First-principles data

tetragonal Ni6InAs (nickel indium arsenide) [P4/mmm, #123], In-site Hg, 1/4 substitution; GGA-PBEsol; substitution energy 1.1 eV
cubic cadmium oxide [Fm-3m, #225]; GGA-PBE (remark: doubtful); density of states within about 0.4 eV of the Fermi level 0.039 states/eV per atom
CdZnCl4 (cadmium zinc chloride), two-dimensional crystal; PBE+D4+U; ionization potential 7.9 eV
MgCd2ZnS4 [P3m1], (11-20) surface, 10.0 Å film; GGA-PBE; electron affinity 3.9 eV
rhombohedral GeCr2SiTe6 [R3, #146], two-dimensional crystal, 2-layer; MACE-MPA-0+D3(BJ) (machine-learned potential); cleavage energy 0.5 J/m²
face-centered cubic ruthenium(111) slab, 6.6 Å thick layer; WC (remark: doubtful: it includes the strain energy of another functional's geometry); surface energy 2.6 J/m²
trigonal titanium dioxide(10-11) slab [P3221, #154], 3.9 Å thick layer; r2SCAN+rVV10; electron affinity 4.7 eV [measured: TiO2 (phase not stated): electron affinity = 3.9 eV]
monoclinic In2Sc3AlN6 (indium scandium aluminum nitride) [Cm, #8]; SevenNet-l3i5 (machine-learned potential); shear modulus (Hill average) 38.47 GPa; Young's modulus (Hill average) 104.5 GPa; highest zone-centre vibration of the computed cell 672.3 cm⁻¹
monoclinic YSc2In2N5 (yttrium scandium indium nitride) [C2/m, #12], (100)-oriented surface, 9.4 Å thick layer; GGA-PBEsol; computed band gap 0.0 eV
orthorhombic Zr3TiSe8 (zirconium titanium selenide) [Pmm2, #25]; r2SCAN+D3(BJ); lattice constant a 3.729 Å; lattice constant b 10.57 Å; lattice constant c 7.924 Å; density 5.067 g/cm³; mean distance to the nearest neighbour 2.562 Å; mean spacing of the layers 7.925 Å
orthorhombic MoReS4 (molybdenum rhenium sulfide) [Pmmn, #59], two-dimensional crystal, number of layers: 1; rev-vdW-DF2; computed band gap 0.0 eV
B2CTe [R3m]; GGA-PBEsol; computed band gap 0.0 eV